Task: estimate the GGA-PBEsol result for In5NAs4 (I-4m2, tetragonal).
Answer: ΔE_f -0.05 eV per atom